When Ca₃Cd₂As₄ (C2/m, monoclinic) is calculated with LDA (remark: doubtful: it includes the strain energy of another functional's geometry), the formation enthalpy is -0.82 eV atom⁻¹.
When HfTi3C2 (Pm) is calculated with HSE, the formation enthalpy is -0.75 eV atom⁻¹.
When SrAg₂Se₂ (P3̄m1, trigonal) is calculated with RPA@r²SCAN, the formation enthalpy is -1.02 eV atom⁻¹.
We ran r²SCAN+rVV10 on Sr₂PbSnO₆ (P2₁/c, monoclinic) and found that its formation enthalpy is -2.28 eV atom⁻¹.
When CsK₃Ag₂Sb₂ (Pm, monoclinic) is calculated with PET-OMat-S+D3(BJ) (machine-learned potential), the formation enthalpy is -0.36 eV atom⁻¹.
When Co2PdSn4 (R-3m) is calculated with MACE-MPA-0 (machine-learned potential), the formation enthalpy is -0.16 eV atom⁻¹.
When ZrMnZn₄ (F4̄3m, cubic) is calculated with MACE-MPA-0 (machine-learned potential), the formation enthalpy is -0.10 eV atom⁻¹.
When BaSr₅SSe₃Te₂ (Cm, monoclinic) is calculated with r²SCAN, the formation enthalpy is -2.26 eV atom⁻¹.
We ran GGA-PBEsol on Sr2MgLi (P4mm) and found that its formation enthalpy is -0.01 eV atom⁻¹.
When Cd₃MgS₂Se₂ (R3m, rhombohedral) is calculated with MS-PBEl, the formation enthalpy is -0.78 eV atom⁻¹.
We ran r²SCAN on Ba2ZrSnO6 (Fm-3m) and found that its formation enthalpy is -3.10 eV atom⁻¹.
When LaZnGe (P4/nmm, tetragonal) is calculated with HSE, the formation enthalpy is -0.45 eV atom⁻¹.
We ran GGA-PBEsol on ScAgS₂ (P3̄m1, trigonal) and found that its formation enthalpy is -1.25 eV atom⁻¹.
We ran r²SCAN+SOC on B₄N₂PAs (R3m, rhombohedral) (remark: doubtful: it includes the strain energy of another functional's geometry) and found that its formation enthalpy is -0.16 eV atom⁻¹.
We ran vdW-DF3-opt1 on Sr2Ir2GaGe (P4mm) and found that its formation enthalpy is -0.59 eV atom⁻¹.
When Ta₂Al₃Si (Fmmm, orthorhombic) is calculated with optB88-vdW, the formation enthalpy is -0.02 eV atom⁻¹.
When Ba₂Au₂SnAs (P6̄m2, hexagonal) is calculated with HSE (remark: doubtful: it includes the strain energy of another functional's geometry), the formation enthalpy is -0.86 eV atom⁻¹.
We ran r²SCAN on CaGaAlS₄ (P4/nbm, tetragonal) and found that its formation enthalpy is -1.48 eV atom⁻¹.
When Mg5TiSn2 (C222) is calculated with HSE, the formation enthalpy is -0.10 eV atom⁻¹.
When Sc₂Cl₂I₃Br (P1, triclinic) is calculated with LDA, the formation enthalpy is -1.93 eV atom⁻¹.
When Cu₂HgSnTeSe₃ (Cm, monoclinic) is calculated with HSE, the formation enthalpy is -0.35 eV atom⁻¹.
When Ag₄Cd₂Si₂Se₇S (Pm, monoclinic) is calculated with PET-OMat-S (machine-learned potential), the formation enthalpy is -0.38 eV atom⁻¹.
We ran r²SCAN+rVV10 on KGeP (R3m, rhombohedral) and found that its formation enthalpy is -0.38 eV atom⁻¹.
We ran PET-OMat-S (machine-learned potential) on LaLuH₄ (P4/mmm, tetragonal) (1 + 1 superlattice) and found that its formation enthalpy is -0.66 eV atom⁻¹.